crystal  symmetry  system  theory  r²SCAN adsorption energy of H [eV]
FeNiSi₄ (101)  P4/mmm  slab: large  r²SCAN  -0.59
C49 TiSi₂  Cmcm  -  r²SCAN  -0.29